Computed values

Cu$_2$Co$_3$O$_4$ (I-42m) by r2SCAN+U => maximum atomic magnetic moment μ$_{max}$ 2.51 Bohr magnetons, J$_s$ 0.00 T, min(E$_{non}$-FM) − E$_{FM}$ -25 meV per magnetic atom
Co$_2$IrO$_4$ (Imma) by r2SCAN+U => maximum atomic magnetic moment μ$_{max}$ 2.58 Bohr magnetons, J$_s$ 0.00 T, min(E$_{non}$-FM) − E$_{FM}$ -28 meV per magnetic atom
La$_2$MnIrN$_4$ (P4/mmm) by r2SCAN meta-GGA => maximum atomic magnetic moment μ$_{max}$ 2.94 Bohr magnetons, J$_s$ 0.00 T, spin polarization ratio at the Fermi energy (absolute value) 0.00 %, min(E$_{non}$-FM) − E$_{FM}$ -205.2 meV per magnetic atom
SrMn2PtTe6 (C2/m) by r2SCAN meta-GGA => maximum atomic magnetic moment μ$_{max}$ 4.10 Bohr magnetons, J$_s$ 0.29 T, spin polarization ratio at the Fermi energy (absolute value) 99 %, min(E$_{non}$-FM) − E$_{FM}$ 7 meV per magnetic atom
Ta$_3$CoB$_4$ (Pmmm) by r2SCAN meta-GGA => maximum atomic magnetic moment μ$_{max}$ 1.63 Bohr magnetons, J$_s$ 0.00 T, spin polarization ratio at the Fermi energy (absolute value) 0.00 %, min(E$_{non}$-FM) − E$_{FM}$ -5 meV per magnetic atom
CaCoCrVSe$_6$ (P-1) by r2SCAN meta-GGA (remark: the magnetic order is undecided) => maximum atomic magnetic moment μ$_{max}$ 2.87 Bohr magnetons, J$_s$ 0.22 T, spin polarization ratio at the Fermi energy (absolute value) 33 %, min(E$_{non}$-FM) − E$_{FM}$ 0.0 meV per magnetic atom
CaVC (Pnma) by r2SCAN meta-GGA => maximum atomic magnetic moment μ$_{max}$ 1.19 Bohr magnetons, J$_s$ 0.00 T, spin polarization ratio at the Fermi energy (absolute value) 0.00 %, min(E$_{non}$-FM) − E$_{FM}$ -45 meV per magnetic atom
HfWRu (I4mm) by r2SCAN meta-GGA => maximum atomic magnetic moment μ$_{max}$ 0.21 Bohr magnetons, J$_s$ 0.04 T, spin polarization ratio at the Fermi energy (absolute value) 42 %, min(E$_{non}$-FM) − E$_{FM}$ 4.3 meV per magnetic atom
Nb$_6$Mn$_6$BeGeSi$_2$As$_2$ (P3) by r2SCAN meta-GGA => maximum atomic magnetic moment μ$_{max}$ 3.15 Bohr magnetons, J$_s$ 0.00 T, spin polarization ratio at the Fermi energy (absolute value) 0.00 %, min(E$_{non}$-FM) − E$_{FM}$ -29 meV per magnetic atom
Ca$_2$TiVN$_4$ (P2$_1$/m) by r2SCAN meta-GGA => maximum atomic magnetic moment μ$_{max}$ 0.49 Bohr magnetons, J$_s$ 0.00 T, spin polarization ratio at the Fermi energy (absolute value) 0.00 %, min(E$_{non}$-FM) − E$_{FM}$ -28 meV per magnetic atom
MoCrRh6 (P-6m2) by r2SCAN+rVV10 => maximum atomic magnetic moment μ$_{max}$ 2.58 Bohr magnetons, J$_s$ 0.00 T, spin polarization ratio at the Fermi energy (absolute value) 0.00 %, min(E$_{non}$-FM) − E$_{FM}$ -67 meV per magnetic atom
Co$_2$Au$_2$Se$_5$ (Pm) by r2SCAN+rVV10 (remark: the magnetic order is undecided) => maximum atomic magnetic moment μ$_{max}$ 1.12 Bohr magnetons, J$_s$ 0.13 T, spin polarization ratio at the Fermi energy (absolute value) 69 %, min(E$_{non}$-FM) − E$_{FM}$ 0.0 meV per magnetic atom
trigonal ScTiRuO6 (P312) by r2SCAN+U => maximum atomic magnetic moment μ$_{max}$ 1.53 Bohr magnetons, J$_s$ 0.00 T, min(E$_{non}$-FM) − E$_{FM}$ -36 meV per magnetic atom
KCoO2 (I-42d) by r2SCAN+U => maximum atomic magnetic moment μ$_{max}$ 2.74 Bohr magnetons, J$_s$ 0.00 T, min(E$_{non}$-FM) − E$_{FM}$ -305 meV per magnetic atom
FeTiSnO$_6$ (Cm) by r2SCAN+U+rVV10 => maximum atomic magnetic moment μ$_{max}$ 3.94 Bohr magnetons, J$_s$ 0.00 T, min(E$_{non}$-FM) − E$_{FM}$ -137 meV per magnetic atom
Ni$_2$IrO$_5$ (Pc) by r2SCAN+U => maximum atomic magnetic moment μ$_{max}$ 1.61 Bohr magnetons, J$_s$ 0.29 T, spin polarization ratio at the Fermi energy (absolute value) 96 %
Ti$_4$O$_5$ (I4/m) by r2SCAN+U => maximum atomic magnetic moment μ$_{max}$ 0.88 Bohr magnetons, J$_s$ 0.00 T, min(E$_{non}$-FM) − E$_{FM}$ -231.4 meV per magnetic atom
double perovskite Ca$_2$CrOsO$_6$ by r2SCAN meta-GGA => maximum atomic magnetic moment μ$_{max}$ 2.24 Bohr magnetons, J$_s$ 0.00 T, min(E$_{non}$-FM) − E$_{FM}$ -173 meV per magnetic atom
Mn$_4$RhSiB$_2$ (I4/mcm) by r2SCAN meta-GGA => maximum atomic magnetic moment μ$_{max}$ 3.04 Bohr magnetons, J$_s$ 0.00 T, spin polarization ratio at the Fermi energy (absolute value) 0.00 %, min(E$_{non}$-FM) − E$_{FM}$ -14 meV per magnetic atom
VPd4Cu3 (Im-3m) by r2SCAN meta-GGA => maximum atomic magnetic moment μ$_{max}$ 1.77 Bohr magnetons, J$_s$ 0.00 T, spin polarization ratio at the Fermi energy (absolute value) 0.00 %, min(E$_{non}$-FM) − E$_{FM}$ -24 meV per magnetic atom
Al$_2$RuVO$_6$ (P-1) by r2SCAN+U (remark: the magnetic order is undecided) => maximum atomic magnetic moment μ$_{max}$ 1.54 Bohr magnetons, J$_s$ 0.00 T
CdTi$_2$S$_4$ (Fd-3m) by r2SCAN meta-GGA => maximum atomic magnetic moment μ$_{max}$ 0.79 Bohr magnetons, J$_s$ 0.16 T, spin polarization ratio at the Fermi energy (absolute value) 100 %, min(E$_{non}$-FM) − E$_{FM}$ 21 meV per magnetic atom
Mo$_6$Fe$_5$BeB$_6$ (P2$_1$/m) by r2SCAN meta-GGA => maximum atomic magnetic moment μ$_{max}$ 2.18 Bohr magnetons, J$_s$ 0.17 T, spin polarization ratio at the Fermi energy (absolute value) 8 %, min(E$_{non}$-FM) − E$_{FM}$ -39 meV per magnetic atom
Fe$_5$Be$_{19}$Al$_5$B (R3m) by r2SCAN meta-GGA => maximum atomic magnetic moment μ$_{max}$ 1.83 Bohr magnetons, J$_s$ 0.00 T, spin polarization ratio at the Fermi energy (absolute value) 0.00 %, min(E$_{non}$-FM) − E$_{FM}$ -73 meV per magnetic atom
LiMnVF7 (Cc) by r2SCAN+U => maximum atomic magnetic moment μ$_{max}$ 4.17 Bohr magnetons, J$_s$ 0.00 T, min(E$_{non}$-FM) − E$_{FM}$ -2 meV per magnetic atom
Mg$_3$CoFeS$_5$ (P1) by r2SCAN meta-GGA => maximum atomic magnetic moment μ$_{max}$ 3.26 Bohr magnetons, J$_s$ 0.06 T, min(E$_{non}$-FM) − E$_{FM}$ -52 meV per magnetic atom
BiNbReO$_6$ (R3) by HSE06 hybrid DFT => maximum atomic magnetic moment μ$_{max}$ 1.36 Bohr magnetons, J$_s$ 0.00 T, min(E$_{non}$-FM) − E$_{FM}$ -90 meV per magnetic atom
RuIr$_2$O$_7$ (P2$_1$/c) by r2SCAN+rVV10 => maximum atomic magnetic moment μ$_{max}$ 0.68 Bohr magnetons, J$_s$ 0.00 T, spin polarization ratio at the Fermi energy (absolute value) 0.00 %, min(E$_{non}$-FM) − E$_{FM}$ -22 meV per magnetic atom
V$_3$As$_2$Se$_3$ (P2$_1$/m) by r2SCAN+rVV10 (remark: the magnetic order is undecided) => maximum atomic magnetic moment μ$_{max}$ 2.02 Bohr magnetons, J$_s$ 0.22 T, spin polarization ratio at the Fermi energy (absolute value) 45 %
Ca2RuO5 (P21/c) by r2SCAN meta-GGA => maximum atomic magnetic moment μ$_{max}$ 0.99 Bohr magnetons, J$_s$ 0.23 T, min(E$_{non}$-FM) − E$_{FM}$ 5 meV per magnetic atom
orthorhombic SmFe10Al2 (Immm) by r2SCAN meta-GGA (remark: 4f moments left out) => maximum atomic magnetic moment μ$_{max}$ 2.86 Bohr magnetons, J$_s$ 1.60 T, spin polarization ratio at the Fermi energy (absolute value) 35 %, min(E$_{non}$-FM) − E$_{FM}$ 171 meV per magnetic atom
NbNi$_3$Se$_5$ (P3m1) by r2SCAN+rVV10 (remark: the magnetic order is undecided) => maximum atomic magnetic moment μ$_{max}$ 1.06 Bohr magnetons, J$_s$ 0.00 T, spin polarization ratio at the Fermi energy (absolute value) 0.00 %